Calculations on an ordered monolayer of the phosphonic acid C11H23O3P (R-PO(OH)2 → RPO3H* + ½ H2, R = undec-10-enyl) on bare (0001)-oriented cobalt surface (molecular coverage 3.81 nm⁻², 1 per periodic cell) with rev-vdW-DF2 yield a no. of gauche bonds in tails of 0 per cell, a number of adsorbate–surface bonds averaged over the molecules of 3 per molecule and a mean bonding distance between oxygen in the molecule and cobalt in the surface of 2.12 angstrom. Calculations on an O atom (neighbours In at 2.13 Å (which has 5 O), In at 2.16 Å (5 O), In at 2.17 Å (4 O), In at 2.23 Å (6 O); 3.47 Å from the defect) at an O vacancy (charge +1; the missing O was bonded to 1 In and 2 Zn; nearest metals Zn at 2.0 Å, In at 2.2 Å, Zn at 2.9 Å, Ga at 3.1 Å and Ga at 3.3 Å) in a-InGaZnO4 (low density, 5.24 g/cc) with HSE06 on r2SCAN geometries (remark: not checked against measurements; a learned potential made the glass; it may ionize in a larger cell; this form is never the stable one in HSE06) yield a ¹⁷O a_iso of -108 MHz, a ¹⁷O hyperfine principal value (smallest in magnitude) of -103 MHz, a ¹⁷O hyperfine tensor eigenvalue of second-largest magnitude of -104 MHz and a ¹⁷O hyperfine principal value (largest in magnitude) of -118 MHz. With PBEsol, we obtain for the Mn impurity on the (111) surface of copper (Fm-3m, no. 225) (12.4 Å terraces separated by type-A steps on unreconstructed (557), with one Mn atom adsorbed in a threefold fcc terrace hollow for every 7.6 Å of step) a z − z(unrelaxed terrace) of 1.85 angstrom and a minimum Mn-Cu distance of 2.42 angstrom. Calculations on the aqueous conversion of [Sb(H2PO4)(OH)2(H2O)2] (roughly square pyramidal, singlet, ligand bound by 1 phosphoryl O, protonated at phosphoryl O ×2) to [Sb(H2PO4)(OH)2(H2O)] (seesaw, singlet, ligand bound by 1 phosphoryl O, protonated at phosphoryl O ×2) (balanced by liquid water; ligand, in any protonation state: phosphate) with r2SCAN-D4/SMD//B3LYP-D4 with no outer waters (remark: not checked against measurements) yield a standard ΔG at 25 °C of -2.0 kJ/mol. With detailed balance with unit sticking on r2SCAN+rVV10//rev-vdW-DF2, we obtain for SiH3Br adsorbed on Si-terminated TiSi(210) (axes b < c < a) (remark: the same calculation in rev-vdW-DF2 missed its lab check on binding energies) a log10 of the desorption rate constant in s⁻¹ at 200 °C of -0.1, a log10 of the desorption rate constant in s⁻¹ at 300 °C of 2.8 and a log10 of the desorption rate constant in s⁻¹ at 400 °C of 4.8. With transition-state theory on rev-vdW-DF2//r2SCAN+rVV10, we obtain for the reaction SiCl4(g) + H* → SiCl3* + HCl(g) (exchange with a surface group; the two bonds swap partners) at a surface Si atom that is rebonded to a step on stepped Si(001)-2x1:H surface, SB steps, rebonded edge structure (cell cross-section 4.73 nm² parallel to the surface) (remark: not checked against measurements; a lower path may exist) a log rate (base 10, s⁻¹ per free site) with the gas at 1 Torr as the initial state, at 400 °C of -8.3, a log rate (base 10, s⁻¹ per free site) with the gas at 1 Torr as the initial state, at 600 °C of -5.6, a log rate (base 10, s⁻¹ per free site) with the gas at 1 Torr as the initial state, at 800 °C of -4.0, a log rate (base 10, s⁻¹ per free site) with the gas at 1 Torr as the initial state, at 1000 °C of -2.8, a log10 of the rate constant in s⁻¹ from the adsorbed state at 400 °C of 0.2 and a log10 of the rate constant in s⁻¹ from the adsorbed state at 600 °C of 3.2. Calculations on the reaction [C7H5O2]* + HfCl4 → Cl* + [C7H5O2]HfCl3 at a full inhibitor layer of benzoic acid (bound by PhCOOH + NH2* → C7H5O2* + NH3; 4.3 per nm²), less one molecule per cell, on non-crystalline Si3N4 with 4.3 surface NH2 and 4.3 surface NH per square nanometer (cell footprint 1.16 nm², gas pressure set to 10 Pa) with transition-state theory on rev-vdW-DF2//r2SCAN+rVV10 (remark: not checked against measurements; its edge-sharing tetrahedra may be unusually reactive; one patch of a glass that a learned potential made; the slab has a lower form; with estimated vibrations) yield a common logarithm of the forward reaction rate coefficient (per second, from the adsorbed state) at 250 °C of -7.1. Calculations on the reaction Hf-O + H2O → Hf-OH + H-O of one molecule with one Hf-O bond in amorphous phase of HfSiO4 (for cleavage of one typical Hf–O bond of length 1.98 Å, Hf center bound to 6 O, departing O bound to 1 Si and 1 Hf, Hf–O–Si angle 134°) with r2SCAN+rVV10 (remark: a learned potential made the glass; other bonds change too) yield a zero-point vibrational energy correction for the pre-reactive complex with respect to the separated molecule and glass of 0.12 eV.